crystal & symmetry & case & theory & remark & result \\
\hline
Pd2Ga3 & #164 & - & hybrid DFT (HSE06) & - & softest optical mode frequency at q = 0 (negative if unstable) 96.82 cm-1 \\
Z-phase TaCrN & - & (001) in-plane biaxial strain of +0.75% & MACE-MPA-0 (machine-learned potential) & - & softest optical mode frequency at q = 0 (negative if unstable) 71.29 cm-1 \\
Ti2VSi3 & #38 & 8 GPa & DFT (r2SCAN) & without LO-TO splitting & maximum zone-center phonon frequency (no LO-TO splitting) 444 cm-1 \\
GaB4P4Sb & Imm2 & - & DFT (r2SCAN) & - & D(E) averaged from about 0.2 eV below to about 0.2 eV above E_F 0.023 states/eV per atom; arithmetic mean of the Voigt and Reuss shear moduli 113.2 GPa; E_Hill 264.3 GPa; ν_H 0.167; empirical-model Hv 17.09 GPa; longitudinal wave velocity of the polycrystalline aggregate 8.277 km s⁻¹ \\
BaSc2La & #123 & - & DFT (PBEsol) & - & arithmetic mean of the Voigt and Reuss shear moduli 15.04 GPa; E_Hill 37.54 GPa; C11 51.02 GPa; C12 -0.26 GPa; C13 22.69 GPa; C33 32.02 GPa \\
GePb2Te3 & P-3m1 & at 2 GPa & CAM-B3LYP & without LO-TO splitting & maximum zone-center phonon frequency (no LO-TO splitting) 150 cm-1 \\
KIrSe2 & #166 & - & hybrid DFT (HSE06) & without LO-TO splitting & maximum zone-center phonon frequency (no LO-TO splitting) 228 cm-1 \\
VPd2Au & #123 & +0.75% axial strain in the [100] direction & TM & - & atomic volume 14.9 Å³ per atom \\